cesium iron hydride (Cs$_2$FeH$_4$) in I4/mmm, tetragonal by SevenNet-0 (machine-learned potential) (remark: without LO-TO splitting) -> highest phonon wavenumber at q = 0 (without LO–TO splitting) 1504 cm-1
BaGa4O7 in Pmn21 by GGA-PBEsol -> optical transition energy (median) 9.198 eV